Compound & Space group & Functional & B0 [GPa] \\
\hline
CaLaZn & I4mm & SevenNet-l3i5 (machine-learned potential) & 22 \\